At the ωB97M(2)//PBE0-D3(BJ) level, the gas-phase reaction BCl2(OiPr) → BCl2 + OiPr (remark: not checked against measurements) shows a bond dissociation enthalpy at 298 K of 580.8 kJ/mol.
At the HSE06 (relaxed in HSE06) level, amorphous indium gallium oxide (In:Ga = 1:5 in atomic ratio) with interstitial fluorine (E_F at the CBM, referenced to ½F₂) (remark: a learned potential made the glass; not checked against measurements) shows a standard deviation over sites of the formation energy (charge -1) of 0.25 eV.
According to HSE06 ΔSCF on r2SCAN+rVV10 geometries, a C atom (bonded to 3 H and N; one of 2 alike) of intact adsorbed SiH3(NMe2) on unpassivated silicon (100) in the p(2×2) tilted-dimer structure (adsorption density 0.85 nm⁻²) (remark: its lab check passed, but had no case like this; at best metastable, as a reacted form is lower) has a core-level C 1s binding energy (from the vacuum level of the adsorbate-free surface, calibrated to one measured line) of 290.99 eV.
At the r2SCAN+rVV10 level, a nonpolar o-phase (Pbcn) HfO₂ (011) film with 8 layers of metal ions and vacuum on both sides (clean slab, indexed to a 4.9 × 5.7 × 5.2 Å bulk cell) (remark: not checked against measurements) shows a spacing between cation layers 1 and 2 (counted from the surface, mean of both faces) of 1.542 Å, a spacing between cation layers 2 and 3 (counted from the surface, mean of both faces) of 1.966 Å, a spacing between cation layers 3 and 4 (counted from the surface, mean of both faces) of 1.988 Å and a spacing between cation layers 4 and 5 (counted from the surface, mean of both faces) of 1.844 Å.
At the a collision-limit estimate on PBE0-D3(BJ) level, the gas-phase reaction W(CO)5(NMe3) → W(CO)5 + NMe3 (remark: not checked against measurements) shows a log10 of an upper bound on the high-pressure rate constant in s⁻¹ (200 °C) of 3.6, a log10 of an upper bound on the high-pressure rate constant in s⁻¹ (300 °C) of 6.4 and a log10 of an upper bound on the high-pressure rate constant in s⁻¹ (400 °C) of 8.3.
According to ωB97M-V//r2SCAN+rVV10, WF6 adsorbed on a full inhibitor layer of acetic acid (bound by AcOH + OH* → C2H3O2* + H2O; 5.4 per nm²) on a-Al₂O₃ with an OH site density of 7.2 sites/nm² (cell footprint 1.11 nm²) (remark: not checked against measurements; one patch of a glass that a learned potential made; the reference layer relaxed to a lower form; the slab has a lower form) has a molecular adsorption energy (negative if bound) of -0.50 eV.
According to r2SCAN ΔSCF, an In atom (with a share of the trapped electrons; neighbours O at 2.17, 2.23, 2.35 and 2.37 Å; nearest metal Ga at 2.71 Å; 1.99 Å from the defect) at an O vacancy (charge 0; the missing O was bonded to 1 In and 2 Ga; nearest metals Ga at 1.7 Å, In at 2.0 Å, Ga at 2.1 Å, Ga at 3.0 Å and Zn at 3.3 Å) in a-InGaZnO₄ cooled at a rate of 270 × 10¹² K/s (remark: not checked against measurements; a learned potential made the glass) has a core-level In 3d binding-energy shift (relative to its element's mean in the defect-free film) of -0.10 eV.
According to PBEsol ΔSCF on r2SCAN+rVV10 geometries, an O atom (bonded to O, and to Ti of the surface; one of 2 alike) of intact adsorbed O2 on pristine TiN (100) facet (adsorption density 0.86 nm⁻²) (remark: its lab check passed, but had no case like this) has a core-level O 1s binding energy (from the Fermi level, calibrated to one measured line) of 531.22 eV.
At the DD-PBE0 on HSE06 geometries level, C on Si's site next to F on O's site in α-quartz SiO2 (P3221) (charge 0, spin 1/2, about C1 symmetry, nucleus: Si with 4 O at 1.61 to 1.64 Å, 2.66 Å from the atom with the most spin) (remark: the isotropic part lacks core polarization) shows an isotropic ²⁹Si hyperfine coupling a of -5.34 MHz and an axial ²⁹Si hyperfine coupling b (A∥ = a + 2b) of -1.50 MHz.
At the rev-vdW-DF2//r2SCAN+rVV10 level, the reaction PH3(g) → PH2* + H* (dissociative adsorption; PH2 goes to the Si atom and H to the Ge atom) at two bonded surface atoms (bare Si and bare Ge) on H/Si(110) surface, H-covered everywhere but the reaction site (cell cross-section 1.25 nm² parallel to the surface) (remark: r2SCAN+rVV10 missed its lab check on barriers) shows an activation barrier (from the adsorbed state) of 0.72 eV, a transition-state energy (relative to the separated reactants) of -0.22 eV and a reverse barrier of 1.48 eV.
According to LAK on r2SCAN geometries, an O atom (bonded to 1 In, 1 Ga and 1 Zn; 3.89 Å from the defect) at an O vacancy (charge +2; the missing O was bonded to 2 Ga and 1 Zn; nearest metals Ga at 2.1 Å, Zn at 2.4 Å, Zn at 3.1 Å, Ga at 3.2 Å and Zn at 3.5 Å) in amorphous InGaZnO_x (In/Ga/Zn molar ratio 1/1/2) (remark: such values missed their lab check; a learned potential made the glass) has a quadrupole coupling C_Q of ¹⁷O of 3.62 MHz.
According to r2SCAN, a Zn atom (bonded to 4 O; 3.89 Å from the defect) at an O vacancy (charge +2; the missing O was bonded to 1 In and 3 Zn; nearest metals Zn at 1.7 Å, In at 2.0 Å, Zn at 2.6 Å, Zn at 3.1 Å and Zn at 3.2 Å) in amorphous In-Zn-O with In:Zn = 1:3 (remark: not checked against measurements; a learned potential made the glass; without the cell's charged background, about 0.2 eV higher per unit of positive charge; with the core hole its sign may differ) has an initial-state Zn 1s binding-energy shift (relative to its element's mean in the defect-free film) of 0.18 eV and an initial-state Zn 1s binding-energy shift (relative to the same atom without the defect) of 0.08 eV.
According to r2SCAN+rVV10//rev-vdW-DF2, TiCl₂/C54-TiSi₂(131) (Si/Ti-terminated, axis convention a < b < c) (remark: the same calculation in rev-vdW-DF2 missed its lab check) has a formation energy (against Ti(s), HCl(g) and H2(g)) of -5.55 eV.
At the rev-vdW-DF2 level, the elementary step SiH₃N(CH₃)₂* → N(CH₃)₂* + SiH₃* on Si-terminated RhSi(011) in the MnP structure (b < a < c setting) (remark: it probably has a faster way to split) shows a N-Si distance in the transition state (breaking bond) of 2.23 Å, a magnitude of the transition state's imaginary frequency (rigid slab) of 209 cm-1, a net Bader charge on the adsorbate in the transition state of -0.37 e and a zero-point correction to the forward barrier of -0.03 eV.
At the B3LYP-D4/C-PCM with no outer waters level, [Sc(NO₃)(H₂O)₅]²⁺ in aqueous solution (pentagonal bipyramidal, singlet, ligand bound by 2 O; ligand, in any protonation state: nitrate) shows a highest harmonic wavenumber of 3827 cm-1.
According to ωB97X-D3(BJ), the gas-phase oxidative addition Ru(Me-amd)2(CO) + NH3 → RuH(Me-amd)2(NH2)(CO) (Me-amd: N,N'-dimethylacetamidinate) (remark: a species has a lower, rearranged form) has a N-H distance (broken bond, in the product) of 3.36 Å, a N-H Mayer bond order (broken bond, in the product) of 0.00, a Ru-N distance (new bond in the product) of 2.02 Å, a Ru-N Mayer bond order (new bond in the product) of 0.96, a Ru-H distance (new bond in the product) of 1.55 Å and a Ru-H Mayer bond order (new bond in the product) of 0.85.
According to r2SCAN-D4//ωB97X-D3(BJ), e + Cr(OH) → Cr+ + OH- + e (ion-pair production, gas phase) (remark: not checked against measurements) has a thermochemical threshold energy at 0 K of 9.37 eV.
At the ωB97M-V without VV10//ωB97X-D3(BJ) level, gaseous CuCp(OH) (name: (cyclopentadienyl)(hydroxo)copper) (remark: not checked against measurements) shows a mean static electronic polarizability of 13.4 Å³.
According to RPBE, Rh self-diffusion along the coincidence interface of Rh(111) with Ti-terminated TiN(111) (16:13 surface unit cells, twist angle 13.9°, in-plane strain in TiN of -0.4% and -0.4%) (remark: the same calculation in r2SCAN missed its lab check; an idealized interface) has a migration barrier of the Rh vacancy (along [-101]) of 1.66 eV, a migration barrier of the Rh vacancy (along [1-21]) of 1.66 eV, a migration barrier of the Rh self-interstitial (along [-101]) of 1.26 eV and a migration barrier of the Rh self-interstitial (along [1-21]) of 1.26 eV.
According to ωB97M-V/C-PCM//B3LYP-D4, the aqueous cleavage of the Si-O bond of SiF3-OSO2OH (a cluster model of SiO2 in sulfuric acid) by acid hydrolysis with H3O⁺ (associative pathway, 3 additional explicit waters, etchant concentration 1 mol/L) (remark: this method missed its lab check; no saddle was found, so a constrained structure stands in for it; probably too high, as the hydronium must stay beside the bond) has a Gibbs energy of the second transition state relative to the separated reactants (Si-O forms, 25 °C) of 47.2 kJ/mol.
According to r2SCAN with HSE06 band edges, an interstitial aluminum atom in β-Si₃N₄ (remark: a lower state may be missing; the guest may have taken a host atom's site; such peaks were too low in GaN) has an emission peak if radiative (hole capture at charge 0) of 2.14 eV.
According to ωB97M-V//ωB97X-D3(BJ), gaseous InCl2(OtBu) (name: (tert-butoxo)dichloroindium) (remark: the ion is at best metastable) has a change in the cation's energy on relaxing from the neutral's geometry of -0.81 eV.
According to rev-vdW-DF2 on r2SCAN+rVV10 geometries, one V adatom on freestanding monolayer h-BN with a ring vacancy of six atoms whose 6 edge atoms each bear one H (remark: not checked against measurements) has a barrier to pass through the sheet from where it lands of 0.55 eV.
According to transition-state theory on CCSD(T)//PBE0-D3(BJ), the gas-phase reaction CoCp2 + NH3 → CoCp(NH2) + CpH (remark: not checked against measurements; the saddle lies below the separated products; a ground state's spin is unsure; a large T1 diagnostic; the products need a change of spin; the barrier from the reactants' complex may be much higher) has a log10 of the rate per molecule in s⁻¹ under 100 Pa of the co-reactant (200 °C) of -15.0, a log10 of the rate per molecule in s⁻¹ under 100 Pa of the co-reactant (300 °C) of -11.9 and a log10 of the rate per molecule in s⁻¹ under 100 Pa of the co-reactant (400 °C) of -9.7.